Simulation summary

Compound  Space group  System  Theory  Remark  Result
hydroxylated α-cristobalite SiO2(101) (single silanols, 4.9 OH/nm²)  -  surface O atom (bonded to H and Si, and to Hf of the adsorbate; donating an H bond to O; 0.1 Å below the adsorbate-free surface's top heavy atom) beside the adsorbed product of the step O-H* + HfBr4 → O-HfBr3* + HBr, 0.61 nm⁻² coverage  PBEsol ΔSCF on r2SCAN+rVV10 geometries  its lab check passed, but had no case like this; the product may have lower forms  binding energy Eb of the oxygen 1s level with respect to the vacuum level of the surface without adsorbates (calibrated to one measured line) 539.14 eV; EB(O 1s) − EB(substrate O 1s) 1.19 eV
clean Cu(111)  -  reaction Ru(tmm)(CO)3 → Ru(tmm)(CO)2* + CO* (Ru(tmm)(CO)3 = tricarbonyl(trimethylenemethane)ruthenium) at a full inhibitor layer of benzenethiol (bound by PhSH → C6H5S* + ½ H2; 5.4 per nm²), 1.48 nm² slab cell, gas phase at 10 Pa  transition-state theory on r2SCAN+rVV10  not checked against measurements; a surface atom is drawn up, over an unknown barrier; from a constrained structure, not a true saddle; the final products' energy is unknown; with estimated vibrations  lg(r_net / s⁻¹) per site, competing pathways excluded, T = 150 °C -34.2; lg(r_net / s⁻¹) per site, competing pathways excluded, T = 250 °C -27.8; lg(r_net / s⁻¹) per site, competing pathways excluded, T = 350 °C -23.4
BN  F-43m  vanadium (V, which isn't a vacancy) on B's site, in its lowest form at each charge  DD-r2SCAN  not checked against measurements  relaxation volume in charge state 0 11.0 Å3; slope of the defect formation energy versus biaxial strain in the (001) plane (tensile positive) for charge state 0 -442 meV/%; dE_f/dε (uniaxial stress ∥ [110], tensile ε > 0, q = 0) -223 meV/%
amorphous mixed oxide of indium, gallium and zinc in the atomic proportions 1:3:2  -  36 Ga atoms, quenched sample no. 5, free of defects  LAK on r2SCAN geometries  such values missed their lab check; a learned potential made the glass  mean absolute C_Q(⁷¹Ga) (all sites) 14.9 MHz; site-averaged magnitude of the ⁷¹Ga NMR quadrupolar coupling C_Q (28 sites with 4 O in the first coordination shell) 15.5 MHz; site-averaged magnitude of the ⁷¹Ga NMR quadrupolar coupling C_Q (7 sites with 5 O in the first coordination shell) 13.2 MHz